compound & symmetry & case & method & remark & result \\
\hline
La5Ru3Al2 & I2_13 & r2SCAN structure & HSE06 + Boltzmann transport with a constant relaxation time & the same calculation in r2SCAN missed its lab check on Hall coefficients for a constant mean free path & low-field ordinary Hall constant at 295 K (positive if hole-like) 3.47 ×10⁻¹⁰ m³/C \\
*Ta(CH3)3Cl2 → *Ta(CH3)3Cl + *Cl on Al3Ta(110) (Al-terminated) & - & - & r2SCAN+rVV10//rev-vdW-DF2 & the same calculation in rev-vdW-DF2 missed its lab check; an adsorbed state has a lower form, perhaps behind a barrier & activation barrier relative to the adsorbed reactant 0.36 eV \\